DFT results

[r²SCAN+rVV10] Ti7SnO (space group P3m1), partner: Al(111): work of adhesion to Al(111) by r2SCAN+rVV10 = 2.88 J/m²